Simulation summary

r2SCAN+rVV10//rev-vdW-DF2 predicts that the reaction Cu(hfac)(cod)(g) + 3/2 [Al(CH3)2Cl]2(g) + 10 H2(g) → CuAl(s) + 2 Al(CH3)3(g) + cod(g) + CH3CCH(g) + C2H4(g) + 3 HCl(g) + 2 H2O(g) + 6 HF(g) (cod: 1,5-cyclooctadiene, hfac: hexafluoroacetylacetonate) (remark: this method missed its lab check, putting depositions too far uphill) has an electronic reaction energy of 2.78 eV, a reaction free energy with each gas at 1 bar (200 °C) of -0.09 eV, a reaction free energy with each gas at 1 bar (300 °C) of -0.88 eV and a reaction free energy with each gas at 1 bar (400 °C) of -1.65 eV. HSE06 gives Ag replacing Al (Ag_Al) in alpha-Al2O3 (space group R-3c) (charge -1, spin 1/2, about C1 symmetry, nucleus: O with 3 Al at 1.77 to 1.89 Å and 1 Ag at 2.10 Å, 2.1 Å from the atom with the most spin) a net p spin on the atom (in its PAW sphere) of 0.023 electrons. PBEsol on r2SCAN geometries gives Cr_Ru at the ISF on the (111) plane in cubic Ru (space group Fm-3m) (remark: not checked against measurements; this method finds another magnetic state) a segregation energy (on the site nearest the fault plane, negative if bound) of -0.192 eV and a segregation energy (on the site near the fault that is lowest in r2SCAN, but not in this method, negative if bound) of 0.004 eV. PBEsol ΔSCF on r2SCAN geometries predicts that a Ti atom (bonded to 6 N at 1.72 to 2.54 Å; bonded to the added N; 0.4 Å outside the electrode's outer plane against the amorphous SiO2) at N on O's site (2.1 Å into the amorphous SiO2 from the electrode's outer plane) in a stack of a-HfO2/a-SiO2 between TiN(001) electrodes with 1.7 extra O atoms per nm² (remark: atoms' shifts narrowly missed their lab check; one small model of the interface; the stack has a lower, rebuilt form) has a core-level Ti 2p binding-energy shift (relative to the same atom without the defect) of -0.77 eV, an initial-state part of the Ti 2p shift (relative to the same atom without the defect) of -1.33 eV and a final-state (screening) part of the Ti 2p shift (relative to the same atom without the defect) of 0.56 eV. r2SCAN+rVV10//rev-vdW-DF2 predicts that Al(CH3)3* decomposition into Al(CH3)2* and CH3* on the Rh(111) surface carrying 1.9 acac groups per nm² (1.57 nm² cell, acac: acetylacetonate) (remark: the same calculation in rev-vdW-DF2 missed its lab check on clean surfaces' barriers; an adsorbed state may be short-lived; the slab's lower magnetic state isn't used) has an activation barrier from the adsorbed reactant of 0.13 eV. HSE06-D3(BJ) on r2SCAN+rVV10 geometries gives an antiparallel bilayer of H-WTe2 on GaS sliding from AbbA BaB to AbbA CbC stacking (sites lettered from the bottom, anions in capitals, strained to a common lattice) (remark: not checked against measurements) a change in the electrostatic potential step (vacuum above minus below) of -14.6 mV and a switchable 2D polarization (half the magnitude of the change in the vertical dipole per area) of 0.065 pC/m. r2SCAN with a full core hole gives an O atom (neighbours In at 2.07 Å (which has 5 O), In at 2.18 Å (6 O), In at 2.23 Å (5 O), In at 2.47 Å (6 O)) in amorphous In-Ga-Zn oxide (In:Ga:Zn = 5:1:3) (defect-free, quenched sample 6, 1 eV broadening, energy scale calibrated to ZnO's measured peak) (remark: not checked against measurements; a learned potential made the glass) a peak cross-section of the O K-edge absorption (1st of 4 peaks) of 0.91 Mb, a peak cross-section of the O K-edge absorption (2nd of 4 peaks) of 0.70 Mb, a peak cross-section of the O K-edge absorption (3rd of 4 peaks) of 0.72 Mb and a peak cross-section of the O K-edge absorption (4th of 4 peaks) of 0.38 Mb. r²SCAN predicts that a Ga atom (bonded to 4 O; 3.13 Å from the defect) at an O vacancy holding two H (charge 0; as two H on metals; the missing O was bonded to 1 In and 2 Ga; nearest metals Ga at 2.0 Å, Ga at 2.2 Å, In at 2.3 Å, Ga at 2.8 Å and Ga at 3.5 Å) in amorphous In-Ga oxide (In:Ga = 1:2) (remark: such values missed their lab check; a learned potential made the glass) has a quadrupole coupling C_Q of ⁷¹Ga of 25.7 MHz and a field-gradient asymmetry η of 0.45.